DFT results

Formula	Space group	Method	Result
Ca3MgMnO6	R-3c	r²SCAN+U	electron effective mass for density of states calculations 8.8 mₑ; conduction-band effective DOS at 300 K 6.6e+20 cm⁻³; energy distance to the next-lowest conduction band with the same spin orientation 0.00 eV; effective mass of a hole (m*h) 5.5 mₑ; hole DOS mass mdh 4.5 mₑ; effective valence band density of states (300 K) 2.4e+20 cm⁻³
NiHfTeO6	P-31c	r²SCAN+U	electron effective mass for density of states calculations 0.50 mₑ; conduction-band effective DOS at 300 K 9e+18 cm⁻³; energy distance to the next-lowest conduction band with the same spin orientation 0.45 eV; effective mass of a hole (m*h) 3.4 mₑ; hole DOS mass mdh 11 mₑ; effective valence band density of states (300 K) 9.2e+20 cm⁻³
RbNpTiO5	C2/c	r2SCAN	electron effective mass for density of states calculations 3.7 mₑ; conduction-band effective DOS at 300 K 1.8e+20 cm⁻³; energy distance to the next-lowest conduction band with the same spin orientation 0.11 eV; energy separation to the opposite-spin conduction band minimum 0.65 eV; effective mass of a hole (m*h) 5.8 mₑ; hole DOS mass mdh 4.9 mₑ
Fe3Pu(BO3)4	C2	r²SCAN+U	electron effective mass for density of states calculations 33 mₑ; conduction-band effective DOS at 300 K 4.7e+21 cm⁻³; energy distance to the next-lowest conduction band with the same spin orientation 0.01 eV; hole DOS mass mdh 25 mₑ; effective valence band density of states (300 K) 3.2e+21 cm⁻³; energy separation to the next valence band of the same spin 0.20 eV